Formula & Space group & Case & Theory & Remark & Result \\
\hline
formation of MoO$_{2}$Br* and NH$_{2}$* from MoO$_{2}$(NH$_{2}$)Br* on the Mo/N-terminated (001) facet of β-phase Mo$_{2}$N & - & - & harmonic transition-state theory on RPBE//rev-vdW-DF2 & - & log10 k$_{fwd}$ (s⁻¹) at 200 °C 3.8; log10 k$_{fwd}$ (s⁻¹) at 300 °C 5.5; log10 k$_{fwd}$ (s⁻¹) at 400 °C 6.6; log10(k$_{rev}$/s⁻¹) at 300 °C, per site at unit coverages 11.3 \\
clean Ge(001)-2×1 & - & reaction AsH3(g) → AsH2* + H* (dissociative adsorption; AsH2 goes to the Ga atom and H to the Ge atom) at the two atoms of one dimer (bare Ge and bare Ga), 2.56 nm² cell & HSE06-D3(BJ)//r2SCAN+rVV10 & r2SCAN+rVV10 missed its lab check on barriers; a higher saddle may lie on the way & transition-state energy relative to the separated reactants -0.03 eV; activation energy for the back reaction 1.32 eV \\
SiO$_{2}$ on polar 4H-SiC surfaces & - & C atom (bonded to 1 H at 1.12 Å and 3 Si at 1.91 to 1.96 Å; bonded to the added H; 0.5 Å into the 4H-SiC from the interface at the C face (000-1) of 4H-SiC) at interstitial H (charge +1; at the interface at the C face (000-1) of 4H-SiC) in a stack & r2SCAN ΔSCF on HSE06 geometries & atoms' shifts narrowly missed their lab check; one small model of the interface & C 1s CLS vs. the mean BE inside defect-free 4H-SiC 2.07 eV \\
Zr$_{3}$Pd$_{4}$ & No. 148 & r2SCAN structure & HSE06 + Boltzmann transport with a constant mean free path & the same calculation in r2SCAN missed its lab check; a component's sign depends on the scattering that is assumed & ordinary Hall effect (OHE) coefficient in a weak a-axis magnetic field at 295 K (negative for electrons) 4.62 ×10⁻¹⁰ m³/C; ordinary part of the weak-field Hall coefficient at 295 K for H//c (R$_{H}$ < 0 if electron-like) 3.41 ×10⁻¹⁰ m³/C; ordinary ⟨R$_{H}$⟩ (295 K, B → 0, orientation average) 4.22 ×10⁻¹⁰ m³/C \\
gas-phase ion-pair formation e⁻ + nOctSH → CH3CH2CH2CH2CH2CH2CH2CH2S⁺ (rearranged) + H⁻ + e⁻ & - & parent molecule: 1-octanethiol & CCSD(T)//ωB97X-D3(BJ) & not checked against measurements & thermochemical threshold E$_{th}$(0 K) 9.54 eV \\
low-cristobalite SiO$_{2}$(101) carrying 4.9 single silanol (≡Si–OH) sites per nm² & - & etch step (*O)2TiF2 + HF(g) + H2O(g) → (*O)TiF3 + *OH + H2O(g) (HF breaking the Ti-O back bond, with H2O as the proton's relay; once the site has reacted with 1 HF; Ti in place of the reacting Si atom; the site also has a dative bond to *OH), 1.63 nm² cell & r2SCAN+rVV10 & - & ZPE correction to the activation energy from the adsorbed state 0.02 eV; zero-point vibrational energy (ZPVE) contribution to the transition state energy relative to isolated reactants 0.19 eV; ΔZPE for co-adsorption of both molecules prior to reaction 0.17 eV; ZPE(separated products) − ZPE(separated reactants) 0.10 eV \\
clean TiN (100) facet & - & reaction Mo(PhEt)2 → C16H19Mo* + H* (by C-H scission, on the surface's metal atoms; Mo(PhEt)2 = bis(ethylbenzene)molybdenum) at a full inhibitor layer of butanethiol (bound by BuSH → C4H9S* + ½ H2; 5.6 per nm²), 1.78 nm² cell & optB88-vdW//r2SCAN+rVV10 & not checked against measurements; from a constrained structure, not a true saddle; its electronic state is in doubt; the inhibitors move aside, over an unknown barrier; the reference layer relaxed to a lower form & energy barrier with respect to the adsorbed state 4.59 eV \\
F solute at the Σ9(221)[1$\bar{1}$0] STGB in fcc Ir & - & substituting for Ir 0.6 Å from the boundary plane, one solute atom per 0.89 nm² & DFT (r2SCAN) & this method missed its lab check & impurity segregation energy with respect to the substitutional position in bulk Ir (negative = attractive) -1.25 eV \\
gas-phase dissociative ionization e⁻ + SeH(OMe) → SeH⁺ + OCH3 + 2 e⁻ & - & - & CCSD(T)//ωB97X-D3(BJ) & not checked against measurements & thermochemical threshold E$_{th}$(0 K) 11.93 eV \\
interstitial O in amorphous InGaZnO4 of low density (5.24 g/cm³) & - & at a site where it rests at charge 0 as a peroxide ion, with O bonded to Ga at 1.89 Å, Zn at 2.11 Å, and O bonded to Ga at 1.93 Å, Zn at 2.18 Å & DFT (r2SCAN) & a learned potential made the glass; not checked against measurements, and a related check on crystals missed; a single hole may be bound too weakly; one site in one model; a lower form of another sort isn't counted; the holes would rather be in the valence band & trap depth E$_{c}$ − E$_{t}$ (-1/-2) 1.49 eV; trap level E$_{t}$ − E$_{v}$ (-1/-2) -0.14 eV \\
amorphous Si$_{3}$N$_{4}$ with 4.3×10¹⁴ cm⁻² NH$_{2}$ and 4.3×10¹⁴ cm⁻² NH & - & reaction N-H* + MoCl5 → N-MoCl4* + HCl at a full inhibitor layer of benzoic acid (bound by PhCOOH + NH2* → C7H5O2* + NH3; 4.3 per nm²), less one molecule per cell,, 1.16 nm² cell, gas at 10 Pa & transition-state theory on HSE06-D3(BJ)//r2SCAN+rVV10 & not checked against measurements; its edge-sharing tetrahedra may be unusually reactive; one patch of a glass that a learned potential made; the slab has a lower form; with estimated vibrations & common logarithm of the rate coefficient for the reverse process (per second) at 400 °C 8.7; log10 of the reactive sticking probability at 400 °C -15.6 \\
*SiClI → *SiCl + *I on NiSi$_{2}$(111) (Si-terminated) & - & - & optB88-vdW//rev-vdW-DF2 & not checked against measurements & reaction energy at infinite separation of the adsorbed species -0.20 eV \\
B adatom on a freestanding 2H-WS$_{2}$ monolayer & - & - & r2SCAN+rVV10 & the same atoms are lower as another defect; such values missed their lab check & trap level E$_{t}$ − E$_{v}$ (+1/0) 1.06 eV; trap depth E$_{c}$ − E$_{t}$ (+1/0) 0.91 eV; ε(+1/0) − E$_{vac}$ -4.89 eV; trap level E$_{t}$ − E$_{v}$ (0/-1) 1.93 eV; trap depth E$_{c}$ − E$_{t}$ (0/-1) 0.04 eV; ε(0/-1) − E$_{vac}$ -4.02 eV \\
Si adatom on Al/Sc-terminated Al$_{3}$Sc(111) & - & - & rev-vdW-DF2 & - & shortest Si-Al distance (adsorbate Si, surface Al) 2.45 angstrom \\
anatase TiO2 with 1 Hf for Ti in 8 formula units & - & (101) film at 0% biaxial strain, space group P-42m, the ideal anatase cell's axes & PBEsol on r2SCAN+rVV10 geometries & not checked against measurements & mean Born dynamical charge of titanium in the a direction 6.47 e; mean Born effective charge Z*$_{bb}$ of Ti 6.47 e; mean Z*$_{cc}$(Ti) 5.55 e; mean Born dynamical charge of hafnium in the a direction 5.80 e; mean Born effective charge Z*$_{bb}$ of Hf 5.80 e; mean Z*$_{cc}$(Hf) 5.75 e \\
amorphous GaZnO_x (Ga/Zn = 5/1) & - & O atom (neighbours Ga at 1.88 Å (which has 4 O), Ga at 1.92 Å (5 O), Zn at 1.93 Å (5 O); 2.4 Å from the defect) at interstitial H (charge -1; as H on metal; nearest metals Ga at 1.7 Å, Ga at 2.0 Å, Ga at 2.5 Å, Zn at 2.9 Å and Ga at 3.1 Å) & HSE06 on r2SCAN geometries & such values missed their lab check; a learned potential made the glass; usually not the lowest form at this charge & C_Q(¹⁷O) 4.93 MHz; asymmetry η$_{Q}$ of the quadrupole coupling tensor 0.05 \\
gaseous GaMeBr2 & - & name: dibromo(methyl)gallium & binary-encounter-Bethe (BEB) theory on Hartree-Fock orbitals with an ωB97M-V threshold & not checked against measurements & peak electron-impact total ionization cross section (TICS) 13.6 Å²; incident electron energy at maximum ionization cross section 66 eV \\
a-InGaZnO (In:Ga:Zn = 4:1:1) & - & Zn atom (bonded to 5 O; 2.69 Å from the defect) at an O vacancy (charge 0; the missing O was bonded to 3 In and 1 Zn; nearest metals In at 1.9 Å, In at 2.0 Å, In at 2.4 Å, Zn at 2.7 Å and Ga at 3.6 Å) & HSE06 on r2SCAN geometries & such values missed their lab check; a learned potential made the glass; it may ionize in a larger cell & electric quadrupole interaction constant C_Q(⁶⁷Zn) -25.3 MHz \\
Ta$_{2}$N & No. 162 & Au diffusing by the vacancy mechanism, on Ta's site, paired with a vacancy of Ta & DFT (r2SCAN) & this method missed its lab check & diffusion activation energy at constant vacancy concentration 3.41 eV \\
corundum-type Ga$_{2}$O$_{3}$ & - & substitutional Sb impurity at the Ga site, neutral, 1e20 defects/cm³, averaged over directions & r2SCAN + T-matrix and Boltzmann transport & this method missed its lab check & lattice thermal conductivity κ$_{L}$ at 300 K in the mass-only approximation for defect scattering 15.6 W/(m·K); phonon thermal conductivity at 300 K with defect-induced force-constant changes but no mass difference 14.8 W/(m·K) \\
gas-phase reaction Sc(MeCp)3 + NH3 → Sc(MeCp)2(NH2) + MeCpH & - & - & ωB97M(2)//PBE0-D3(BJ) & not checked against measurements & molar enthalpy of reaction, Δ_rH_m, at 298 K 20.3 kJ mol⁻¹ \\
bare Ru(0001) & - & reaction [C4H9S]* + Ru(C6H6)(chd) → [C4H9S]Ru(C6H6)* + chd (Ru(C6H6)(chd) = (benzene)(1,3-cyclohexadiene)ruthenium) at a full inhibitor layer of butanethiol (bound by BuSH → C4H9S* + ½ H2; 5.7 per nm²), less one molecule per cell,, 1.57 nm² cell, gas at 10 Pa & transition-state theory on rev-vdW-DF2//r2SCAN+rVV10 & not checked against measurements; from a constrained structure, not a true saddle; with estimated vibrations & log10 of the first-order rate constant for reaction of the adsorbed species, in s⁻¹, at 250 °C -24.9 \\
otherwise clean Si(001)-2×1, with one C atom in the nearest like top site that isn't bonded to the site & - & reaction Cl* + H* → HCl(g) (recombinative desorption) at the two atoms of one dimer (Si-Cl and Si-H), 2.36 nm² cell & rev-vdW-DF2//r2SCAN+rVV10 & not checked against measurements & reaction energy including product desorption 2.68 eV \\
gaseous InMe3(NCMe) & - & name: (acetonitrile)trimethylindium & binary-encounter-Bethe (BEB) theory on Hartree-Fock orbitals with an ωB97M-V threshold & not checked against measurements & total electron-impact ionization cross section Q$_{ion}$(10 eV) 0.759 Å²; total electron-impact ionization cross section Q$_{ion}$(12 eV) 1.58 Å²; total electron-impact ionization cross section Q$_{ion}$(15 eV) 3.49 Å²; total electron-impact ionization cross section Q$_{ion}$(20 eV) 7.72 Å²; total electron-impact ionization cross section Q$_{ion}$(30 eV) 13.8 Å²; total electron-impact ionization cross section Q$_{ion}$(50 eV) 19.0 Å² \\
tetragonal polymorph of ZrO$_{2}$ (P42/nmc) with 12.5% of its cation sites taken by Y and 12.5% by Ta & - & stress-free, one quasi-random Zr24Y4Ta4O64 cell & hybrid DFT (HSE06) & not checked against measurements & average ion-clamped dielectric constant ε$_{∞}$ 4.65 \\
isolated neutral C–Al atom pair & - & lowest electronic state found, classical scattering by the repulsive part of the potential, by centre-of-mass energy & scalar-relativistic PBE0 & not checked against measurements & transport cross-section σ$_{tr}$ at E = 100 eV 1.75 Å²; transport cross-section σ$_{tr}$ at E = 300 eV 0.866 Å²; transport cross-section σ$_{tr}$ at E = 1000 eV 0.358 Å²; transport cross-section σ$_{tr}$ at E = 3000 eV 0.126 Å² \\
an adlayer of HCOO on Mo(111) & - & 1.2 nm² cell & rev-vdW-DF2 & the surface itself rearranges; a forced packing, past saturation & adlayer energy of formation normalized per adsorbate, 12.5 adsorbates per nm², reference gases H$_{2}$O, CH$_{4}$ and H$_{2}$ 1.17 eV \\
amorphous HfO2 with 6.7 OH per nm² & - & MoCl5 adsorbed on a full inhibitor layer of butylphosphonic acid (bound by BuPO3H2 + OH* → PC4H10O3* + H2O; 3.3 per nm²), 1.19 nm² cell & transition-state theory on optB88-vdW//r2SCAN+rVV10 & not checked against measurements; one patch of a glass that a learned potential made; the adsorbed precursor has a lower state, perhaps behind a barrier; with estimated vibrations & lg(k$_{des}$/s⁻¹), molecular desorption, T = 250 °C 10.6; lg(k$_{des}$/s⁻¹), molecular desorption, T = 400 °C 11.9; lg(k$_{des}$/s⁻¹), molecular desorption, T = 550 °C 12.8 \\
Na on free-standing graphene with a quadruple vacancy formed by removing one C and its three nearest neighbours & - & where it lands & r2SCAN+rVV10 & this method missed its lab check & magnitude of z relative to the sheet midplane 1.44 angstrom \\
a-InGaZnO (In:Ga:Zn = 2:1:1) & - & In atom (neighbours O at 2.08, 2.10, 2.20, 2.20, 2.22 and 2.35 Å; nearest metal Ga at 3.05 Å; 2.58 Å from the defect) at interstitial H (charge +1; as a hydroxyl; nearest metals Zn at 2.3 Å, In at 2.6 Å, In at 2.7 Å, In at 2.9 Å and In at 2.9 Å) & HSE06 on r2SCAN geometries & such values missed their lab check, which had only other elements; a learned potential made the glass & C_Q(¹¹⁵In) 276 MHz; asymmetry η$_{Q}$ of the quadrupole coupling tensor 0.07 \\
Si(NH$_{2}$)$_{2}$F-NHSiH$_{3}$ + H2O reaction in aqueous solution (Si–N cleavage, silicon nitride cluster model) & - & 2 further explicit waters, in pure water, associative path & LC-ωPBE-D3(BJ)/SMD//B3LYP-D4 & this method missed its lab check; ωB97M-V's Si-N barriers are far below those from measured etch rates & activation free energy at 25 °C (largest rise from the reactants or any earlier minimum) 62.5 kJ mol⁻¹; log10 k (Eyring, per bond, k in s⁻¹, 25 °C, pure water) 1.8 \\
V_O–2F complex near the interface of a-Al$_{2}$O$_{3}$ on a-InGaZnO$_{4}$ & - & 0.7 Å into the amorphous InGaZnO4 from interface 2 & hybrid DFT (HSE06) & one site in one model & spin-only total magnetic moment of the supercell, charge state 0 0.00 Bohr magnetons \\